Calculated properties

crystal  system  functional  remark  one-third of the trace of the ¹⁷O hyperfine tensor [MHz]  ¹⁷O HFC tensor principal value of least magnitude [MHz]  intermediate-magnitude principal value of the ¹⁷O hyperfine tensor [MHz]  ¹⁷O hyperfine principal value (largest in magnitude) [MHz]
amorphous Ga-Zn oxide (Ga:Zn = 1:5)  O atom (neighbours Ga at 1.79 Å (which has 4 O), Zn at 1.89 Å (3 O), Zn at 1.97 Å (4 O); 3.08 Å from the defect) at an O vacancy holding one H (charge 0; as H on metal; the missing O was bonded to 4 Zn; nearest metals Zn at 1.9 Å, Zn at 2.0 Å, Zn at 2.1 Å, Zn at 2.4 Å and Zn at 3.6 Å)  r2SCAN  not checked against measurements; a learned potential made the glass; this form is never the stable one in HSE06  -40.0  -29.4  -29.6  -60.9
amorphous indium-gallium oxide (1:5 In:Ga)  O atom (neighbours Ga at 1.83 Å (which has 4 O), Ga at 1.85 Å (3 O), Ga at 2.02 Å (5 O); 3.01 Å from the defect) at an O vacancy (charge +1; the missing O was bonded to 3 Ga; nearest metals Ga at 1.9 Å, Ga at 2.0 Å, Ga at 2.4 Å, Ga at 2.9 Å and In at 3.7 Å)  r2SCAN  not checked against measurements; a learned potential made the glass; this form is never the stable one in HSE06  -30.8  -21.7  -22.0  -48.8
amorphous indium gallium zinc oxide with an atomic ratio of In:Ga:Zn = 5:1:3  O atom (neighbours In at 2.02 Å (which has 4 O), In at 2.17 Å (6 O), In at 2.18 Å (6 O); 3.15 Å from the defect) at an O vacancy with one H 2.3 Å away (charge 0; as H on metal; the missing O was bonded to 3 In and 1 Zn; the metals nearest to the vacant site are In at 1.9 Å, In at 2.0 Å, In at 2.7 Å, Zn at 2.7 Å and In at 3.4 Å)  LAK on r2SCAN geometries  not checked against measurements; a learned potential made the glass; the structure isn't a minimum in HSE06; this form is never the stable one in HSE06  -41.5  -29.2  -29.8  -65.4
amorphous gallium-zinc oxide (2:1 Ga:Zn)  O atom (neighbours Ga at 1.92 Å (which has 4 O), Ga at 2.00 Å (4 O), Ga at 2.05 Å (5 O), Zn at 2.20 Å (4 O); 2.88 Å from the defect) at an O vacancy (charge +1; the missing O was bonded to 3 Ga; nearest metals Ga at 1.6 Å, Ga at 2.1 Å, Ga at 2.2 Å, Ga at 3.1 Å and Zn at 3.3 Å)  r2SCAN  not checked against measurements; a learned potential made the glass; this form is never the stable one in HSE06  -31.2  -21.7  -21.8  -50.1
amorphous indium gallium zinc oxide with an atomic ratio of In:Ga:Zn = 5:1:6  O atom (neighbours Zn at 1.88 Å (which has 3 O), Zn at 2.01 Å (4 O), Zn at 2.02 Å (4 O), Zn at 2.10 Å (4 O); 2.3 Å from the defect) at an O vacancy with one H 4.0 Å away (charge 0; as H on metal; the missing O was bonded to 4 Zn; the metals nearest to the vacant site are Zn at 1.7 Å, Zn at 1.9 Å, Zn at 2.0 Å, In at 2.5 Å and Zn at 3.2 Å)  LAK on r2SCAN geometries  not checked against measurements; a learned potential made the glass; it may ionize in a larger cell; this form is never the stable one in HSE06  -33.4  -22.5  -22.8  -54.7
amorphous Ga-Zn oxide (Ga:Zn = 5:1)  O atom (neighbours Ga at 1.81 Å (which has 3 O), Ga at 1.96 Å (4 O), Zn at 2.11 Å (6 O); 2.78 Å from the defect) at an O vacancy (charge +1; the missing O was bonded to 3 Ga; nearest metals Ga at 1.5 Å, Ga at 1.7 Å, Ga at 3.0 Å, Ga at 3.2 Å and Ga at 3.6 Å)  LAK on r2SCAN geometries  not checked against measurements; a learned potential made the glass; this form is never the stable one in HSE06  -42.3  -30.0  -30.7  -66.0
amorphous indium gallium zinc oxide with an atomic ratio of In:Ga:Zn = 4:1:1  O atom (neighbours In at 2.08 Å (which has 4 O), In at 2.11 Å (6 O), Zn at 2.11 Å (4 O), In at 2.25 Å (6 O); 2.93 Å from the defect) at an O vacancy with one H 4.0 Å away (charge 0; as H on metal; the missing O was bonded to 3 In and 1 Ga; the metals nearest to the vacant site are In at 1.8 Å, In at 1.9 Å, In at 2.5 Å, In at 3.3 Å and In at 3.4 Å)  r2SCAN  not checked against measurements; a learned potential made the glass; it may ionize in a larger cell; this form is never the stable one in HSE06  -65.0  -50.0  -50.0  -96.0
InGaZnO4 in a low-density amorphous state at 5.24 g/cm³  O atom (neighbours Zn at 1.95 Å (which has 4 O), Zn at 2.06 Å (4 O), In at 2.13 Å (5 O), In at 2.26 Å (4 O); 3.2 Å from the defect) at an O vacancy holding one H (charge 0; as H on metal; the missing O was bonded to 2 In and 1 Ga; nearest metals Ga at 2.0 Å, In at 2.3 Å, In at 2.9 Å, Ga at 3.0 Å and In at 3.5 Å)  HSE06 on r2SCAN geometries  not checked against measurements; a learned potential made the glass; it may ionize in a larger cell; this form is never the stable one in HSE06  -119  -109  -109  -139
amorphous indium-gallium oxide (1:2 In:Ga)  O atom (neighbours Ga at 1.85 Å (which has 4 O), Ga at 1.97 Å (4 O), Ga at 2.35 Å (5 O), In at 2.42 Å (6 O); 2.65 Å from the defect) at an O vacancy (charge +1; the missing O was bonded to 1 In and 2 Ga; nearest metals Ga at 2.0 Å, In at 2.0 Å, Ga at 2.5 Å, Ga at 3.0 Å and Ga at 3.4 Å)  HSE06 on r2SCAN geometries  not checked against measurements; a learned potential made the glass; this form is never the stable one in HSE06  -39.2  -30.8  -31.1  -55.8
amorphous indium gallium zinc oxide with an atomic ratio of In:Ga:Zn = 2:3:1  O atom (neighbours Zn at 1.87 Å (which has 3 O), In at 2.15 Å (5 O), In at 2.20 Å (6 O); 2.97 Å from the defect) at an O vacancy with one H 3.0 Å away (charge 0; as H on metal; the missing O was bonded to 2 Ga and 1 Zn; the metals nearest to the vacant site are Zn at 2.1 Å, In at 2.1 Å, In at 2.5 Å, Ga at 3.2 Å and Ga at 3.6 Å)  HSE06 on r2SCAN geometries  not checked against measurements; a learned potential made the glass; this form is never the stable one in HSE06  -87.0  -69.0  -70.0  -121
amorphous indium gallium zinc oxide with an atomic ratio of In:Ga:Zn = 3:1:1  O atom (neighbours Ga at 1.86 Å (which has 4 O), Ga at 1.91 Å (3 O), In at 2.07 Å (5 O); 2.64 Å from the defect) at an O vacancy with one H 2.4 Å away (charge 0; as H on metal; the missing O was bonded to 3 In and 1 Ga; the metals nearest to the vacant site are Ga at 1.6 Å, In at 2.3 Å, In at 2.5 Å, In at 3.6 Å and Ga at 3.8 Å)  HSE06 on r2SCAN geometries  not checked against measurements; a learned potential made the glass; it may ionize in a larger cell; this form is never the stable one in HSE06  -134  -124  -124  -153
amorphous indium gallium zinc oxide with an atomic ratio of In:Ga:Zn = 1:3:6  O atom (neighbours Zn at 2.03 Å (which has 4 O), Zn at 2.03 Å (4 O), In at 2.14 Å (5 O), In at 2.19 Å (4 O); 3.0 Å from the defect) at an O vacancy holding one H (charge 0; as H on metal; the missing O was bonded to 3 In and 1 Zn; nearest metals Zn at 2.3 Å, In at 2.3 Å, In at 2.3 Å, In at 2.6 Å and In at 3.0 Å)  r2SCAN  not checked against measurements; a learned potential made the glass; it may ionize in a larger cell; this form is never the stable one in HSE06  -173  -165  -165  -190
amorphous indium gallium zinc oxide with an atomic ratio of In:Ga:Zn = 1:4:1  O atom (neighbours Ga at 1.84 Å (which has 4 O), Ga at 1.84 Å (3 O), Ga at 1.95 Å (6 O); 2.94 Å from the defect) at an O vacancy with one H 3.7 Å away (charge 0; as H on metal; the missing O was bonded to 3 Ga; the metals nearest to the vacant site are Ga at 1.5 Å, Zn at 2.1 Å, Ga at 2.6 Å, Ga at 3.1 Å and In at 4.0 Å)  LAK on r2SCAN geometries  not checked against measurements; a learned potential made the glass; this form is never the stable one in HSE06  -50.1  -35.8  -36.2  -78.3
amorphous In-Zn oxide (In:Zn = 2:1)  O atom (neighbours Zn at 2.07 Å (which has 4 O), In at 2.10 Å (3 O), In at 2.13 Å (5 O), In at 2.27 Å (6 O); 4.04 Å from the defect) at an O vacancy holding one H (charge 0; as H on metal; the missing O was bonded to 3 In; nearest metals In at 2.1 Å, In at 2.2 Å, In at 2.8 Å, In at 2.9 Å and In at 3.5 Å)  HSE06 on r2SCAN geometries  not checked against measurements; a learned potential made the glass; the structure isn't a minimum in HSE06; this form is never the stable one in HSE06  -65.0  -45.0  -46.0  -103
amorphous gallium-zinc oxide (1:2 Ga:Zn)  O atom (neighbours Ga at 1.89 Å (which has 3 O), Zn at 1.99 Å (4 O), Zn at 2.03 Å (5 O), Zn at 2.22 Å (4 O); 3.15 Å from the defect) at an O vacancy (charge +1; the missing O was bonded to 2 Ga and 1 Zn; nearest metals Zn at 1.4 Å, Ga at 2.1 Å, Ga at 2.5 Å, Ga at 2.7 Å and Ga at 3.3 Å)  r2SCAN  not checked against measurements; a learned potential made the glass; this form is never the stable one in HSE06  -51.6  -36.7  -36.9  -81.1
amorphous gallium-zinc oxide (1:1 Ga:Zn)  O atom (neighbours Ga at 1.84 Å (which has 4 O), Ga at 1.85 Å (3 O), Ga at 1.89 Å (5 O); 3.17 Å from the defect) at an O vacancy holding one H (charge 0; as H on metal; the missing O was bonded to 2 Ga and 1 Zn; nearest metals Ga at 1.7 Å, Ga at 1.9 Å, Zn at 2.3 Å, Zn at 3.0 Å and Zn at 3.3 Å)  r2SCAN  not checked against measurements; a learned potential made the glass; it may ionize in a larger cell; this form is never the stable one in HSE06  -96.0  -87.0  -88.0  -112